Calculations on a C dopant on an O site neighboring a H interstitial (C<sub>O</sub>–H<sub>i</sub>) in HZO (Pc, #7) (O site, 2 Hf + 2 Zr neighbours at a mean 2.19 Å, net moment 1 μB at charge 0 and 0 μB at charge -1, metastable form at charge 0) with HSE06 (remark: one charge is never the lowest (negative U); such barriers missed their lab check, and real ones can be far lower) yield a classical electron capture barrier at charge 0 from the configuration coordinate diagram of 1.01 eV and a Marcus barrier height for electron trapping at the defect with charge 0 of 1.03 eV.

Calculations on a Zn dopant on an In site neighboring an In vacancy (Zn<sub>In</sub>–V<sub>In</sub>) in bixbyite indium(III) oxide (6-fold O-coordinated In site (mean distance 2.18 Å) and 6-fold O-coordinated In site (mean distance 2.19 Å), total magnetic moment 0 μB for q = -2 and 1 μB for q = -3, metastable configuration for q = -2) with r2SCAN (remark: one charge is never the lowest (negative U); a lower electronic state was found; the pair isn't bound at some charges; one vibration describes it poorly; the host also self-traps holes; such barriers missed their lab check, and real ones can be far lower) yield a classical hole capture barrier at charge -3 from the configuration coordinate diagram of 0.11 eV.

With HISS, we obtain for a Ga vacancy neighboring a F interstitial (V<sub>Ga</sub>–F<sub>i</sub>) in gallium nitride (total magnetic moment 2 μB for q = 0 and 1 μB for q = -1) (remark: the same atoms are lower as another defect; the spin is unsure; from an extrapolated curve; such barriers missed their lab check, and real ones can be far lower) a classical electron capture barrier at charge 0 from the configuration coordinate diagram of 0.53 eV and a classical hole capture barrier at charge -1 from the configuration coordinate diagram of 0.66 eV.

With HISS, we obtain for a Nb dopant on a Hf site neighboring a H interstitial (Nb<sub>Hf</sub>–H<sub>i</sub>) in monoclinic hafnia (total spin moment of 1 μB in the +1 charge state and 0 μB in the 0 charge state, with a metastable structure in the +1 charge state) (remark: a lower electronic state was found; one vibration describes it poorly; such barriers missed their lab check, and real ones can be far lower) a classical electron capture barrier at charge +1 from the configuration coordinate diagram of 0.00 eV and a Marcus barrier height for electron trapping at the defect with charge +1 of 0.03 eV.